{"formula": "PrRh6Ge4", "sg": "P-6m2", "xc": "r2SCAN", "C11 [GPa]": 300, "C12 [GPa]": 129, "C13 [GPa]": 150, "C33 [GPa]": 275, "C44 [GPa]": 95.8}
{"formula": "Zn(NH3)2(NH2)Br", "sg": "P21/c", "xc": "r2SCAN+rVV10", "Br quadrupolar coupling constant CQ (absolute value) [MHz]": 22.9, "highest zero-field quadrupole resonance frequency of the Br nuclei [MHz]": 12.0}
{"formula": "Ba2Ca2BiSbS", "sg": "I4mm", "xc": "HSE06", "theoretical Eg [eV]": 1.02}
{"formula": "Hg2Cr2O8·H2O", "sg": "C2/c", "xc": "r2SCAN+rVV10", "electron effective mass [m_0]": 3.40}
{"formula": "RuRh3Ga4", "sg": "P4/mmm", "xc": "r2SCAN", "maximum ρλ over the transport axes [×10⁻¹⁶ Ω m²]": 19.8}
{"formula": "CaCoP2O7", "sg": "P21/c", "xc": "r2SCAN+U", "mean atoms-in-molecules (AIM) basin volume for Ca [Å^3]": 12.3, "mean atoms-in-molecules (AIM) basin volume for Co [Å^3]": 10.3, "mean atoms-in-molecules (AIM) basin volume for P [Å^3]": 2.7, "mean atoms-in-molecules (AIM) basin volume for O [Å^3]": 14.9}
{"formula": "NbCoRuAl", "sg": "F-43m", "xc": "r2SCAN", "CIE 1976 lightness": 76, "redness (a*)": -1, "CIELAB b*": -7, "chroma C*": 7}
{"formula": "GaTiV2O6", "sg": "R3", "xc": "r2SCAN+U", "largest sphere-integrated spin magnetic moment [Bohr magnetons]": 2.00}
{"formula": "ZnGa3Al2", "sg": "P-1", "xc": "r2SCAN", "electronic density of states at the Fermi level N(EF) [per eV per atom]": 0.34}
{"formula": "DyMoC2", "sg": "Pnma", "xc": "r2SCAN", "imaginary part of the interband dielectric function at 3 eV": 14, "imaginary part of the interband dielectric function at 5 eV": 9.6}
{"formula": "Ca4Pt2N", "sg": "I4/mmm", "xc": "r2SCAN", "spectral position of the reflectivity minimum [nm]": 420, "R_min at the reflectivity dip [%]": 32}
{"formula": "SrIrGe", "sg": "P-6m2", "xc": "r2SCAN", "maximum ρλ over the transport axes [×10⁻¹⁶ Ω m²]": 39.1}